## C1 Hf4 Mo1 N4 (I4mm)
hybrid DFT (HSE06) results
calculated bandgap energy: 0.00 eV